[mBEEF] AgMnInTe3 (P1): max. atomic spin moment ms = 4.381 μ_B